First-principles data

According to a tunnelling model on r²SCAN (VASP, relaxed), germanium contacted by amorphous Ti0.50Ge0.50 (sample 1) with Sb in place of Ge at site 1 of plane 4 (4 neighboring Ge atoms) has a decimal logarithm of the specific contact resistivity in ohm cm² of -9.64.

According to PET-MAD (a learned potential), Be migration along O-Ge-O (Ge substituting for Si⁴⁺) in amorphous SiO2 (model A, around site 1, Si-O-Si angles 119° and 138°) has an energy after the jump minus energy before of 2.37 eV and a migration energy barrier of 2.61 eV.

According to r²SCAN (CP2K, on a learned potential's structure), P transfer between bridging O atoms on the same Si⁴⁺ (Si–O–Si angles 137° and 138°) around site 79 in a-SiO2 model A has a form. energy w.r.t. the atom in c-Si of 3.09 eV and an energy after the jump minus energy before of -0.535 eV.

At the a tunnelling model on HSE06 + spin-orbit coupling level, the P impurity occupying Si site 6 in layer 1 of an amorphous Ti0.50Si0.50 contact to Si (4 Ti and 3 Si neighbors, wide sample 4) shows a decimal logarithm of the specific contact resistivity in ohm cm² of -9.25.

According to PET-MAD (a learned potential), a Σ3(112) boundary in molybdenum containing an interstitial carbon impurity at site 1 has a segregation energy per point defect of -1.33 eV, a grain boundary excess energy of -1.17 J m⁻² and an excess volume of 0.457 Å.

At the LDA (VASP, on a learned potential's structure) level, an intergranular boundary parallel to (11-22) in Ru shows a grain boundary excess energy of 0.89 J m⁻².

According to r²SCAN (our DFT code, four layers), oxygen on the (111) face of platinum subjected to -1% strain has a ΔE_ads(O, θ = 1/4 ML) of -1.11 eV, an O adsorption energy (θ = 1/4 → 1/2 ML) of -0.521 eV, a Δφ(θ = 1/4 ML) of 0.07 eV and an out-of-plane O vibration frequency at 1/4 monolayer of 480 cm-1.

According to r²SCAN (VASP, on a learned potential's structure, coarse mesh), a Σ13(320) rhodium grain boundary with Si substituted at the spacious site, P substituted at the compressed site and one S atom in interstitial void 1 has a segregation energy per point defect of -1.15 eV and a grain boundary excess energy of -0.549 J m⁻².

At the r2SCAN level, the (110) twist grain boundary (Σ = 3) of Mo with a solute S atom in place of the tight-site Mo atom shows a segregation energy per point defect of -0.934 eV, an excess volume of 0.697 Å and an area-specific resistance of 0.9547 fΩ m².

According to r2SCAN, a Σ27(115) CSL boundary in rhodium with F substituted for both the loosely packed and the tightly packed Rh atom has a segregation energy per point defect of -1.64 eV, a grain boundary excess energy of -1.39 J m⁻², an excess volume of 1.73 Å and an area-specific resistance of 0.7684 fΩ m².

According to HSE06 (VASP, on a learned potential's structure), Na migration along the Si⁰–Si²⁺–O path at the Si(001)/SiO2 interface (model A, entry 10, Si–Si distance 2.37 Å, Si–O–Si angle 138°) has a form. energy w.r.t. the atom in c-Si of -1.01 eV and a migration energy barrier of 0.346 eV.

At the OrbMol (a learned potential, on PBE0 structures) level, SiHF insertion into H3Si-SH shows a barrier to insertion of 5.92 kJ/mol and a reaction energy ΔE of -187.24 kJ/mol.

At the PET-MAD (a learned potential) level, O/Ru/Rh/Ru(0001) at +1% strain shows a ΔE_ads(O, θ = 1/4 ML) of -3.99 eV, an O adsorption energy (θ = 1/4 → 1/2 ML) of -3.52 eV, an energy of adsorption of additional oxygen from 1/2 up to 1 monolayer coverage of -2.68 eV and an out-of-plane O vibration frequency at 1/4 monolayer of 516 cm-1.

According to kinetic Monte Carlo on the mean of r²SCAN and BEEF-vdW, oxygen on Pt_ML/Ir(111) exposed to 30 L O2 at 200 K has a θ_O of 0.00 ML.

At the r²SCAN (VASP, relaxed) level, Al for Ge in plane 2 (site 4, with 1 Ti, 3 Ge and 1 Si as neighbours) at a contact of amorphous Ti0.33(Si,Ge)0.67 on Si0.5Ge0.5, sample 4 shows an energy of segregation from the bulk of -0.884 eV, a ΔΦ_Bn of 0.292 eV and a volume change on adding the dopant of -0.529 Å³.

According to r2SCAN, silicon contacted by amorphous Ti0.33Si0.67 (sample 4) with As in place of Si at site 1 of plane 3 (4 neighboring Si atoms) has a volume change on adding the dopant of -0.174 Å³, a residual energy after dopant removal of -0.00010 eV and a size of the volume change retained after the dopant is taken out of 0.15 Å³.